Simulation summary

At the HSE06 hybrid DFT level, Ba on Al's site in alpha-Al2O3 in R-3c (charge -1, Ba relaxed off the site) shows a Ba–O distance for the 3 nearest O atoms among the neighbors of Ba and of its initial site of 2.21 Å, a k_stretch(Ba–O) for the 3 nearest O neighbouring Ba or its starting site of 15.0 eV/Å², a Ba–O distance (4th to 6th nearest O among the neighbors of Ba and of its initial site) of 2.57 Å and a stretching constant k(Ba–O) for the 4th–6th nearest O among atoms neighboring Ba or its starting site of 3.3 eV/Å².
At the r2SCAN meta-GGA level, an O atom (bonded to 1 In, 1 Ga and 1 Zn; 2.85 Å from the defect) at interstitial H (charge -1; as H on metal; nearest metals Ga at 1.6 Å, Zn at 2.1 Å, Zn at 3.0 Å, In at 3.2 Å and Zn at 3.3 Å) in amorphous multicomponent oxide with In, Ga and Zn cations in a mole ratio of 1:1:2 (remark: not checked against measurements; a learned potential made the glass; usually not the lowest form at this charge; includes a lasting rearrangement of the glass; without the cell's charged background, about 0.2 eV higher per unit of positive charge; with the core hole its sign may differ) shows an O 1s BE shift (initial state only) vs. mean O BE of the defect-free film of -0.24 eV and a ΔE_B(O 1s, initial state) with respect to the same site in the defect-free cell of 0.10 eV.
According to transition-state theory on HSE06-D3(BJ)//r²SCAN+rVV10, butanethiol adsorbed on α-cristobalite SiO₂(101) with a surface Si-H density of 4.9 nm⁻² (1.63 nm² supercell, gas pressure 10 Pa) (remark: not checked against measurements) has a log10 θ_eq of the intact molecule at 250 °C, neglecting reactions of -8.5.
At the ωB97M-V//ωB97X-D3(BJ) level, cleavage of free GeF(OH)₂⁺ into Ge(OH)₂ and F with the charge retained on the F fragment (remark: not checked against measurements) shows a D(0 K) of 12.05 eV.
According to r²SCAN+rVV10//rev-vdW-DF2, MoH2Cp adsorbed on Si-terminated Mo3Si(110) (remark: the same calculation in rev-vdW-DF2 missed its lab check) has a ΔE_f (vs. Mo(s), CH₄(g), H₂(g)) of 4.56 eV.
According to r²SCAN+rVV10//rev-vdW-DF2, the reaction Ta((CH3)3CN)(N(CH3)2)3(NH)* → Ta((CH3)3CN)(HN(CH3)2)(N(CH3)2)2N* on N-terminated ε-TaN(10-11) (remark: this method puts whole depositions too far uphill) has a ΔE_rxn (species adsorbed separately) of 0.21 eV.
According to PBE0-D3(BJ)//ωB97X-D3(BJ), the gas-phase ion-pair formation e⁻ + ZnCl(StBu) → Zn(StBu)⁺ + Cl⁻ + e⁻ (remark: not checked against measurements) has a thermodynamic energy threshold E_thr at 0 K of 8.42 eV.
According to rev-vdW-DF2, the carbon-depositing step CCHC* → CHC* + C* on the (211) face of rhodium (remark: this method missed its lab check) has a barrier height from the adsorbed reactant to the transition state of 1.06 eV.
At the optB88-vdW//rev-vdW-DF2 level, CH₃CHCH₃* decomposition to CH₃CCH₃* + H* on the Si termination of C49-TiSi₂(021) in the a < c < b cell setting (remark: not checked against measurements) shows a ΔE_rxn (species adsorbed separately) of 0.61 eV.
At the r²SCAN on r²SCAN+rVV10 geometries level, a free-standing ZrO₂ slab (parent phase: polar orthorhombic Pca21, orientation: (001), cation layers: 6) (polar axis [001], (1×2) slab, 2 OH⁻/H⁺ adsorbed on the positive/negative faces and 1 Zr-site Si per 53 Å² cell, dopants in the first cation layer of the negatively polarized face) (remark: not checked against measurements) shows a dissolution energy of SiO2 (α-cristobalite) with formation of monoclinic ZrO₂ of -0.637 eV per Si.
According to DFT (PBEsol), ZrO₂ (polar orthorhombic, No. 29) doped with La and Ta on 12.5% and 12.5% of the cation sites respectively (unstressed, disorder represented by a single Zr₂₄La₄Ta₄O₆₄ quasirandom cell) (remark: not checked against measurements; the polar phase is strongly distorted; uncertain, as one strain is very soft) has a K_VRH of 137 GPa and a Hill-averaged shear modulus of 51 GPa.
At the PBE0-D3(BJ)//ωB97X-D3(BJ) level, the appearance of H⁺ from gaseous H₂NCH₂CH₂NH₂ under electron impact (co-products: NH₂CH₂CH₂NH + 2 e⁻) (parent molecule: ethylenediamine) shows a thermodynamic energy threshold E_thr at 0 K of 17.68 eV.
According to DFT (PBEsol), a tantalum vacancy (VTa) in tantalum silicide (Ta₂Si) in I4/mcm (remark: the same calculation in r2SCAN missed its lab check on diffusion in compounds) has an effective formation energy at 300 °C and exact stoichiometry of 2.80 eV.
At the r²SCAN-D4/SMD//B3LYP-D4 level, the process HF + SiF(CH₂SiH₃)₃ → SiH₃(CH₃) + SiF₂(CH₂SiH₃)₂ in the aqueous phase (1 M undissociated species in pure water, implicit solvent only) (remark: checked against only a few measurements; the continuum hydrates HF too weakly) shows a reaction Gibbs energy Δ_rG at 25 °C of -137.6 kJ mol⁻¹.
According to scalar-relativistic r²SCAN, an isolated pair of neutral Ga and Re atoms (lowest electronic state found, the interaction energy over the bare nuclei's repulsion) (remark: not checked against measurements) has a Coulomb screening function at an internuclear distance of 0.8 Å of 0.0109 and a Coulomb screening function at an internuclear distance of 0.9 Å of 0.00742.
At the r²SCAN+rVV10 level, an antipolar o-Hf₀.₅Zr₀.₅O₂ (010) film (Pbca, freestanding, 6 cation layers thick) (bare slab biaxially strained by -1.5%, Hf and Zr on alternating cation planes, indices based on a 10.0 × 5.2 × 5.1 Å unit cell) (remark: the same calculation in HSE06 missed its lab check; the k-mesh can miss a band edge) shows a bulk-referenced ionization potential on the side with the higher vacuum level of 8.47 eV and a bulk-referenced IP of the surface with the lower vacuum energy of 8.26 eV.
According to r²SCAN ΔSCF on r²SCAN+rVV10 geometries, an O atom (in O2; bonded to O, and to Ir of the surface) of reacted O3 (split into O2 (on Ir) and O (on Ir)) on (2×2) phase of fcc-site O on Ir(111) at 1/4 ML coverage (adsorbed at an areal density of 0.98/nm²) (remark: not checked against measurements; other products may be lower) has a core-level O 1s binding-energy shift (relative to O bonded to 2 O in gaseous O3, after adding the adsorbate-free surface's work function) of -10.97 eV, an initial-state part of the O 1s shift (relative to O bonded to 2 O in gaseous O3, after adding the adsorbate-free surface's work function) of -5.59 eV and a final-state (screening) part of the O 1s shift (relative to O bonded to 2 O in gaseous O3, after adding the adsorbate-free surface's work function) of -5.38 eV.
According to TASK on r²SCAN geometries, ZnO (space group P63mc) doped with 1.2×10²¹ cm⁻³ Al (2.78% of the Zn sublattice) (periodic dopants in charge state q = 0, undoped lattice parameters from r2SCAN, w/o SOC) (remark: not checked against measurements) has an E_F relative to the CB edge of 1.132 eV.
According to ωB97M-V//ωB97X-D3(BJ), gas-phase ligand exchange between Ga(CH₃)₃ and TiCl₄ to form Ga(CH₃)₂Cl and Ti(CH₃)Cl₃ (remark: not checked against measurements; a lower saddle may exist) has a TS enthalpy at 298 K relative to separated reactants (singlet pathway, step 2 of 2) of 2.4 kJ mol⁻¹.
At the B3LYP-D4/C-PCM with no outer waters level, [Au(NH₃)₂(H₂O)₂]³⁺(aq) (square-planar coordination, spin singlet) shows a gold–nitrogen bond distance for the ammine ligand of 2.016 Å and a r(Au–O_water) of 2.052 Å.
At the PBEsol + Boltzmann transport with a constant mean free path level, lanthanum ruthenium boride (LaRu₄B₄) in P4₂/n (at the r2SCAN equilibrium geometry) (remark: the same calculation in r2SCAN missed its lab check) shows a Hall carrier density at 295 K from the absolute value of the average Hall coefficient of 1.35 ×10²² cm⁻³ and a Hall mobility per nm of mean free path at 295 K of 2.51 cm²/Vs.
According to HSE06 ΔSCF on r²SCAN geometries, Cd on Hf's site in monoclinic HfO2 in P21/c (charge -2, atom: O with 2 Hf at 1.97 to 2.05 Å and 1 Cd at 2.19 Å, 2.2 Å from the defect) (remark: such values missed their lab check) has an O 1s core-level shift relative to the same site in the perfect crystal of -1.01 eV and an O 1s core-level shift with respect to the site-averaged pristine bulk value of -1.27 eV.
According to harmonic transition-state theory on RPBE//rev-vdW-DF2, the reaction Ti(N(CH3)2)3* → Ti(N(CH3)2)2* + N(CH3)2* on Si-terminated TiSi(210) (axes b < c < a) has a decadic logarithm of the forward rate coefficient in s⁻¹ at 200 °C of 7.5, a decadic logarithm of the forward rate coefficient in s⁻¹ at 300 °C of 8.7, a decadic logarithm of the forward rate coefficient in s⁻¹ at 400 °C of 9.5 and a log10 of the backward rate constant in site⁻¹ s⁻¹ at 300 °C and unit coverages of 12.4.
According to harmonic transition-state theory on RPBE//rev-vdW-DF2, the CH₂C(O)CHC(CH₂)O + O → CH₂C(O)CHC(CH)O + OH reaction with all species adsorbed on Co(0001) has a lg(k_f/s⁻¹) at 200 °C, site-normalised, unit coverages of -1.8, a lg(k_f/s⁻¹) at 300 °C, site-normalised, unit coverages of 0.8, a lg(k_f/s⁻¹) at 400 °C, site-normalised, unit coverages of 2.7 and a log10 of the backward rate constant in site⁻¹ s⁻¹ at 300 °C and unit coverages of 5.4.
According to HISS, O_i in a-In-Ga-O (In:Ga = 2:1) (where at net charge 0 the defect is a peroxide dumbbell, its two O ends bound to In at 2.10/2.12 Å and 2.27/2.33 Å respectively) (remark: a learned potential made the glass; not checked against measurements, and a related check on crystals missed; a single hole may be bound too weakly; one site in one model) has an effective U of the defect of -1.09 eV.
At the r²SCAN+rVV10 level, a shorted ferroelectric capacitor of (001)-oriented HfO₂ (space group Pca2_1) with LaO-terminated LaNiO₃(001) electrodes (8 cation planes thick, cubic perovskite LaNiO3 strained to fit the film, abrupt single-domain model, polarization counted from cubic fluorite, planes counted from the interface that the polarization points away from) (remark: not checked against measurements; the electrode is strained by up to 6.6%; an electrode reconstructed) shows a cation–anion polar displacement along the film normal in cation plane 2 of 0.28 Å, a cation–anion polar displacement along the film normal in cation plane 3 of 0.28 Å, a cation–anion polar displacement along the film normal in cation plane 4 of 0.28 Å, a cation–anion polar displacement along the film normal in cation plane 5 of 0.28 Å, a cation–anion polar displacement along the film normal in cation plane 6 of 0.28 Å and a cation–anion polar displacement along the film normal in cation plane 7 of 0.27 Å.
According to HSE06 hybrid DFT, vacancy-assisted diffusion of substitutional aluminum on gallium sites in zinc-blende GaAs (path: the lowest for long-range travel, charge -3) (remark: a rival form or path lies close; the same calculation in r2SCAN missed its lab check) has a volume of migration, defined as +∂E_m/∂p of 1.0 Å³, a lowest slope of migration energy vs. tensile biaxial strain in the (001) plane among hop orientations of -48 meV/%, a strain derivative of the migration barrier for biaxial strain in the (001) plane (tensile positive), maximum over orientations of 81 meV/%, a minimum strain derivative of the migration barrier over orientations, uniaxial stress along [110] (tensile strain positive) of -26 meV/% and a maximum strain derivative of the migration barrier over orientations, uniaxial stress along [110] (tensile strain positive) of 54 meV/%.
According to r²SCAN+rVV10, TiCl4 adsorbed on bare W(110) (coverage 0.88 per nm², intact) (remark: at best metastable, as a reacted form is lower in r2SCAN+rVV10) has an adsorbate net charge from Bader analysis of -1.04 e and a change in work function on adsorption (ΔΦ) of -0.33 eV.
According to r²SCAN-D4//PBE0-D3(BJ), the gas-phase reaction Ti(CH2tBu)(NMe2)3 → Ti(NMe2)3 + CH2tBu has a bond dissociation enthalpy at 298 K of 247.7 kJ mol⁻¹.
According to r2SCAN meta-GGA, (N₂)_i in a-InZnO (In:Zn = 5:1) (for E_F at the CB minimum and a reservoir of N₂ gas, at the edge of a void where it settles at charge 0 as undissociated N₂, one N having zero metal coordination and its partner attached to In at 2.61 Å) (remark: a learned potential made the glass; not checked against measurements; without dispersion; one site in one model) has a ΔE_f (charge 0) of 0.87 eV.
According to r2SCAN meta-GGA, an In atom (bonded to 6 O; 2.84 Å from the defect) at interstitial H (charge +1; as a hydroxyl; nearest metals Ga at 2.7 Å, In at 2.8 Å, In at 2.8 Å, In at 2.8 Å and Zn at 2.9 Å) in amorphous multicomponent oxide with In, Ga and Zn cations in a mole ratio of 3:1:2 (remark: not checked against measurements; a learned potential made the glass; includes a lasting rearrangement of the glass; without the cell's charged background, about 0.2 eV higher per unit of positive charge; with the core hole its sign may differ) has an In 1s BE shift (initial state only) vs. mean In BE of the defect-free film of 0.28 eV and a ΔE_B(In 1s, initial state) with respect to the same site in the defect-free cell of -0.05 eV.
At the HSE06+rVV10 on r²SCAN+rVV10 geometries level, one niobium atom on an unsupported, defect-free monolayer of GaS (remark: the same calculation in r2SCAN+rVV10 missed its lab check; the top is a crossing of two electronic states; the highest hop lies on one face, not in the crossing) shows a saddle-point energy for passing through, measured from the free-atom limit of -1.32 eV.